Simulation summary

* Cd5SeTe4 (space group I-4m2): PBEsol arithmetic mean of the Voigt and Reuss shear moduli 14.28 GPa, E<sub>VRH</sub> 38.58 GPa, elastic stiffness constant C<sub>11</sub> 66.78 GPa, elastic stiffness constant C<sub>12</sub> 26.02 GPa, elastic stiffness constant C<sub>13</sub> 37.40 GPa
* MoPt<sub>7</sub> (space group I4/mmm): MACE-MPA-0 (machine-learned potential) arithmetic mean of the Voigt and Reuss shear moduli 80.76 GPa, E<sub>VRH</sub> 219.8 GPa, elastic stiffness constant C<sub>11</sub> 351.0 GPa, elastic stiffness constant C<sub>12</sub> 220.6 GPa, elastic stiffness constant C<sub>13</sub> 219.6 GPa, elastic stiffness constant C<sub>33</sub> 340.6 GPa